Simulation summary

CoRhAs<sub>2</sub>S<sub>2</sub> (space group P2<sub>1</sub>, #4) by HSE06 => average nearest-neighbor distance around Rh (CN = 6) 2.397 angstrom, average nearest-neighbor distance around Co (CN = 6) 2.330 angstrom